RPBE on r2SCAN+rVV10 geometries gives a shorted capacitor of wurtzite Al0.67Sc0.33N (0001) between Al(111) electrodes (8 cation planes thick, ordered alloy with zigzag chains of the rarer cation, fcc Al strained to fit the film, abrupt single-domain model, with 1 N added for each outermost cation at its top interface, polarized away from the top interface) (remark: the same calculation in HSE06 missed its lab check; an electrode reconstructed) an electron barrier (interface that the polarization points away from) of 1.35 eV, an electron barrier (interface that the polarization points toward) of 0.88 eV, a hole barrier (interface that the polarization points away from) of 1.45 eV and a hole barrier (interface that the polarization points toward) of 1.92 eV.